DFT results

transition state 2 for Si-N bond breaking by H2O in the silicon nitride model cluster SiF$_3$-N(SiH$_3$)$_2$ in water, 1 further explicit water, in pure water, associative path; at this point: 2 H transfers by ωB97M-V/SMD//B3LYP-D4 → Wiberg bond order between the central Si and the leaving N 0.61, IAO net charge q(Si) of the central atom 1.96 e, IAO partial charge of the leaving nitrogen atom -1.27 e